Computed values

non-crystalline In–Ga–Zn oxide with [In]:[Ga]:[Zn] = 3:2:1, O atom (bonded to 2 In and 1 Ga; to 3 In and 1 Ga without the defect; 3.79 Å from the defect) at interstitial H (charge -1; as a hydroxyl; nearest metals In at 2.5 Å, In at 2.6 Å, Ga at 2.6 Å, In at 2.6 Å and In at 2.8 Å) by DFT-r2SCAN (remark: such values missed their lab check; a learned potential made the glass; it may ionize in a larger cell; metals trap two of the electrons, and in HSE06 such forms are almost never as stable as charge +1) => quadrupole coupling C_Q of ¹⁷O 5.58 MHz, field-gradient asymmetry η 0.50
non-crystalline In–Ga–Zn oxide with [In]:[Ga]:[Zn] = 2:3:1, O atom (bonded to 2 Ga and 1 Zn at 1.82 to 2.09 Å), defect-free, melt-quenched sample 5 by r²SCAN with semicore states (remark: such values missed their lab check; a learned potential made the glass) => quadrupole coupling C_Q of ¹⁷O 4.84 MHz
non-crystalline In–Ga–Zn oxide with [In]:[Ga]:[Zn] = 5:1:3, O atom (bonded to 3 In and 1 Zn; 3.43 Å from the defect) at an O vacancy with one H 2.5 Å away (charge -1; as H on metal; the missing O was bonded to 3 In and 1 Zn; the metals nearest to the vacant site are In at 1.6 Å, In at 1.8 Å, Zn at 2.7 Å, In at 2.7 Å and In at 3.3 Å) by LAK on r²SCAN geometries (remark: such values missed their lab check; a learned potential made the glass; metals trap two of the electrons, and in HSE06 such forms are almost never as stable as charge +1) => quadrupole coupling C_Q of ¹⁷O 2.22 MHz
non-crystalline In–Ga–Zn oxide with [In]:[Ga]:[Zn] = 3:1:1, O atom (bonded to 3 In and 1 Ga; 3.21 Å from the defect) at an O vacancy (charge 0; the missing O was bonded to 4 In; nearest metals In at 1.8 Å, In at 2.1 Å, In at 2.4 Å, In at 2.6 Å and In at 3.8 Å) by LAK on r²SCAN geometries (remark: such values missed their lab check; a learned potential made the glass; the sign means little, as η is near 1) => quadrupole coupling C_Q of ¹⁷O 1.61 MHz
non-crystalline In-Ga oxide of metal composition In:Ga = 1:1, O atom (bonded to 2 In and 1 Ga; 3.07 Å from the defect) at interstitial H (charge -1; as a hydroxyl; nearest metals In at 2.4 Å, Ga at 2.4 Å, Ga at 2.5 Å, Ga at 2.8 Å and Ga at 3.1 Å) by HSE06 on r²SCAN geometries (remark: such values missed their lab check; a learned potential made the glass; it may ionize in a larger cell; metals trap two of the electrons, and in HSE06 such forms are almost never as stable as charge +1; the sign means little, as η is near 1) => quadrupole coupling C_Q of ¹⁷O 4.59 MHz
a-InGaZnO$_{4}$ (cooling rate 3 K/ps), O atom (bonded to 2 In, 1 Ga and 1 Zn; to 1 In, 1 Ga and 1 Zn without the defect; 3.04 Å from the defect) at an O vacancy with one H 3.6 Å away (charge -1; as H on metal; the missing O was bonded to 2 In and 1 Zn; the metals nearest to the vacant site are Zn at 1.4 Å, Ga at 1.5 Å, In at 2.4 Å, Zn at 2.9 Å and Zn at 3.5 Å) by HSE06 on r²SCAN geometries (remark: such values missed their lab check; a learned potential made the glass; metals trap two of the electrons, and in HSE06 such forms are almost never as stable as charge +1; the sign means little, as η is near 1) => quadrupole coupling C_Q of ¹⁷O -3.49 MHz
amorphous In-Ga oxide (In:Ga = 1:5), O atom (bonded to 3 Ga; 2.96 Å from the defect) at an O vacancy with one H 4.1 Å away (charge +1; as H on metal; the missing O was bonded to 3 Ga; the metals nearest to the vacant site are Ga at 2.2 Å, Ga at 2.6 Å, Ga at 2.9 Å, Ga at 3.1 Å and Ga at 3.1 Å) by HSE06 on r²SCAN geometries (remark: such values missed their lab check; a learned potential made the glass) => quadrupole coupling C_Q of ¹⁷O 5.16 MHz
amorphous In-Zn oxide (In:Zn = 5:1), O atom (bonded to 2 In and 2 Zn; 2.48 Å from the defect) at interstitial H (charge -1; as H on metal; nearest metals In at 1.8 Å, Zn at 1.9 Å, In at 2.8 Å, Zn at 2.9 Å and In at 2.9 Å) by DFT-r2SCAN (remark: such values missed their lab check; a learned potential made the glass; usually not the lowest form at this charge) => quadrupole coupling C_Q of ¹⁷O 2.54 MHz, field-gradient asymmetry η 0.89